formula & system & method & remark & 1-standard-deviation spread of the O 1s XPS chemical shift over 63 sites [eV] \\
\hline
amorphous-phase InGaZnO₄ & O atom (of those within 4 Å) whose 1s level changes most at interstitial H (charge -1) & HSE06 ΔSCF on r2SCAN geometries & not checked against measurements; a learned potential made the glass; some sites aren't minima in HSE06; some sites include a lasting rearrangement of the glass; most sites probably have a lower form & 0.47 \\